Calculated properties

Calculations on monoclinic AcBiSb2O8 (C2) with r²SCAN yield a net magnetization of 0.00 Bohr magnetons per atom.
Calculations on orthorhombic RbSrHfF7 (Cmcm) with r²SCAN yield a ΔEf of -3.96 eV/atom.